formula, symmetry, theory, result
AuCs5S2Se, "P4/mmm, No. 123", HLE16, mean electron mass 0.55 electron masses
ZnMgSeTe, "Cc, No. 9", r²SCAN, volume 27.6 Å³ per atom